- InGaZnO₄ with an amorphous structure, O atom (bonded to 1 In, 1 Ga and 1 Zn; 3.22 Å from the defect) at an O vacancy with one H 2.2 Å away (charge -1; as H on metal; the missing O was bonded to 1 Ga and 2 Zn; the metals nearest to the vacant site are Zn at 1.6 Å, Ga at 1.7 Å, Zn at 1.7 Å, Zn at 2.7 Å and Zn at 3.3 Å): HSE06 on r2SCAN geometries (remark: such values missed their lab check; a learned potential made the glass; it may ionize in a larger cell; metals trap two of the electrons, and in HSE06 such forms are almost never as stable as charge +1) quadrupole coupling C_Q of ¹⁷O 4.57 MHz